First-principles data

In experiments on Y2O3 (Ia-3), the band gap is 5.6 eV (approximate value). According to DFT-HSE06, C-type Y₂O₃ has a theoretical least direct gap of 5.68 eV and a theoretical band gap with spin-orbit coupling of 5.65 eV. At the DFT-HSE06 level, the francium thallium yttrium iodide Fr₂TlYI₆ (Fm3̄m, #225) shows a theoretical least direct gap of 3.75 eV, a theoretical band gap with spin-orbit coupling of 3.44 eV and a theoretical least direct gap with spin-orbit coupling of 3.44 eV. According to r2SCAN+rVV10, the rubidium cadmium tin chloride RbCdSnCl₅ (C2/c, #15) has a theoretical least direct gap of 2.96 eV and a theoretical band gap with spin-orbit coupling of 2.79 eV. At the r2SCAN+rVV10 level, the cesium gadolinium scandium selenide Cs₂GdScSe₄ (P3̄m1, #164) shows a theoretical least direct gap of 1.91 eV. At the DFT-HSE06 level, C₉H₁₀ClN₃O (P1̄, #2) shows a theoretical least direct gap of 4.35 eV and a theoretical band gap with spin-orbit coupling of 4.31 eV. According to DFT-HSE06, the bismuth cobalt oxide BiCo₃O₈ (C2/m, #12) has a theoretical least direct gap of 2.38 eV and a theoretical band gap with spin-orbit coupling of 2.37 eV. At the r2SCAN+U+rVV10 level, Ga₂MnBr₆Cl₂ (C2/m, #12) shows a theoretical least direct gap of 3.48 eV. At the DFT-HSE06 level, SrMo₂O₁₆P₄ (P2₁/c, #14) shows a theoretical least direct gap of 3.22 eV.